Computed values

Compound, Space group, System, Theory, Remark, Result, experiment
SiGeC2, Pmn21, -, LDA, -, calculated Eg 1.9 eV, -
Pt4AuCu, P4/mmm, -, PET-OMat-S (machine-learned potential), -, c44 55.95 GPa; isotropic Poisson ratio (VRH) 0.385; polycrystalline longitudinal elastic wave velocity vl 3.773 km/s; polycrystalline shear wave velocity 1.631 km/s; elastic Debye temperature θD 220.7 K, -
Mg2SnGe2O8, "C2/m, monoclinic", -, r²SCAN, -, volume per atom 11 Å^3/atom, -
IrRh3, "I4/mmm, tetragonal", -, HSE, -, calculated Eg 0.0 eV, -
chalcopyrite ZnSnAs2, I-42d, "Bi substituting for Sn, 1 in 8", r²SCAN, -, ΔE_sub 1.2 eV, -
Nb7Pt, R-3m, "neutral Nb vacancy (site 3 of 3), 32-atom cell, Pt-rich", PET-MAD-S 1.6 (machine-learned potential), -, formation energy E_f 2.7 eV, -
MgMoN2, "P63/mmc, hexagonal", "Sr_Mo center, substitution level 1/8", r²SCAN, doubtful, total spin magnetic moment of the cell 2.319 μB; largest on-site spin moment 0.516 μB, -
Fe2CoNi4, I4/mmm, "(110) surface, 8.7 Å film", BEEF-vdW, -, WF 4.8 eV, -
Nb2Cu, -, "(001) film, about 9 Å thick, with Cr for the outermost Nb", PBEsol+DMFT, -, maximum PM-phase persistent d-shell moment 2.833 μB; instantaneous d-shell moment (maximum over sites) 3.311 μB, -
VSe, "Cmcm, orthorhombic", "Co_V center, substitution level 1/16", mBEEF, -, calculated largest energy gap near the Fermi level 0.923 eV; calculated highest occupied to lowest unoccupied eigenvalue gap 0.122 eV, -
SnGe4, "I41/a, tetragonal", -, OFR2, -, density of states within about 0.4 eV of the Fermi energy 0.036 states/eV per atom, -
R-Nb2O5, -, "(010) surface, thickness t = 3.8 Å", HSE03, -, calculated Eg^dir 4.181 eV, "bulk Nb2O5 (orthorhombic, Pbam): band gap = 3.5 eV"
Mg2ScZn9, "C2/m, monoclinic", -, TM, -, density of states within about 0.4 eV of the Fermi energy 0.340 states/eV per atom, -
Pd4Au3, Immm, "(010) surface, 9.9 Å film", BEEF-vdW, doubtful: it includes the strain energy of another functional's geometry, surface energy 1.3 J m⁻², -
Au3CuSn4, "P-3m1, trigonal", "In_Sn center (site 1 of 4), substitution level 1/24", HSE, -, ΔE_sub -0.2 eV, -
HgSbP, "P3m1, trigonal", "Ge_Sb center, substitution level 1/9", MS0, -, density of states within about 0.4 eV of the Fermi energy 0.300 states/eV per atom, -